Calculated properties

With r²SCAN+SOC, we obtain for tetragonal Ag5 Au1 Cu2 (space group I4/mmm) a D(E) averaged from about 0.2 eV below to about 0.2 eV above EF of 0.264 states/eV per atom.